Simulation summary

Task: estimate the r2SCAN+rVV10 result for BaSrAs4 (space group #6).
Answer: plasma frequency 0.64 eV, square root of the mean-square Fermi velocity 2.85 ×10⁵ m/s, λ × ρ0 380 ×10⁻¹⁶ Ω m², lowest plasma frequency ωp 0.51 eV, ωp,max 0.79 eV and electrical resistivity times electron mean free path (ρ·λ) for transport along the best axis 289 ×10⁻¹⁶ Ω m²

Q: What does r2SCAN give for Fe3Si (space group #223)?
A: The C_abs/V of a small sphere in water (400–700 nm) is 13 μm²/μm³ and the C_abs/V of a small sphere in water (700–1350 nm) is 5.3 μm²/μm³.

Task: estimate the r2SCAN+rVV10 result for RaPb2(CO3)2F2 (space group R-3m).
Answer: electron occupation of the 2p subshell per oxygen atom 4.8, band center ε_2p − E_VBM of occupied O states -3.12 eV, electron occupation of the 2p subshell per fluorine atom 5.7 and band center ε_2p − E_VBM of occupied F states -2.59 eV

Q: What does r2SCAN+rVV10 give for NaAgS5 (space group #13)?
A: The enthalpy of formation is -0.29 eV per atom.